{"formula": "LaCrSi", "sg": "Pnma", "xc": "DFT-r2SCAN", "shear modulus of elasticity [GPa]": 47.6, "Young modulus [GPa]": 116, "negative ratio of transverse to axial strain": 0.22, "D_calc [g/cm^3]": 5.51, "bulk modulus (K) [GPa]": 68.3, "AU": 0.41}